Computed values

formula, system, method, remark, Arrhenius activation energy of desorption of the gaseous product (250 °C) [eV], log10 of the rate constant of desorption of the gaseous product in s⁻¹ (250 °C)
clean Mo(110) surface, "reaction C11H19O2* + H2 → Hthd + H* at a full inhibitor layer of 2,2,6,6-tetramethyl-3,5-heptanedione (enol) (bound by Hthd → C11H19O2* + ½ H2; 1.3 per nm²), 1.54 nm² supercell, gas pressure 10 Pa", transition-state theory on optB88-vdW//r²SCAN+rVV10, r2SCAN+rVV10 missed its lab check on layers' densities and losses, 2.64, -5.5